Calculated properties

- AgAlGeS4 [I-4], -1% strain applied along the [001] axis: PET-OMAD-S+D3(BJ) (machine-learned potential) average volume per atom 20.7 Å3/atom
- C2H5O3Re [P21/c]: r²SCAN+D3(BJ) (remark: doubtful) electron band mass 5.08 m0
- In5BNAs5 [Cm]: PET-OMat-S (machine-learned potential) average volume per atom 24.4 Å3/atom
- Br2Cl4Rb2Te [I4/mmm], using the Cs2TeCl4Br2 cell parameters: optB88-vdW electron band mass 0.51 m0